## BaLu2F8 [C2/m, monoclinic]
DFT (r2SCAN) results
cell volume per atom: 13.5 Å³ per atom

## Ca5YZn6 [Cmmm]
DFT (r2SCAN) results
Y–Zn nearest-neighbor distance: 3.06 Å
Ca–Zn nearest-neighbor distance: 3.10 Å